Mn6Co6WGe5 (manganese cobalt tungsten germanide) in P-62m, No. 189, dopants on mutually distant sites by HSE (remark: doubtful: it includes the strain energy of another functional's geometry) -> pair binding energy (negative = bound) -0.672 eV
Pt3Al intermetallic in Pm-3m, No. 221, germanium on the aluminum site, sublattice concentration 1/8 by r²SCAN+SOC (remark: doubtful: it includes the strain energy of another functional's geometry) -> energy of substitution 1.83 eV
TaS2 (tantalum sulfide) in R-3m, No. 166, platinum on the tantalum site, sublattice concentration 1/8 by r²SCAN (remark: doubtful: it includes the strain energy of another functional's geometry) -> energy of substitution 3.12 eV
SrRuSn3 intermetallic in I4mm, No. 107, gallium on the tin site (6-fold site), sublattice concentration 1/15 by GGA-PBEsol (remark: doubtful: the cells may differ in a second way, such as a distortion that only some of them made, so their differences needn't come from the stated change) -> DOS within ~0.4 eV of EF 0.592 states/eV per atom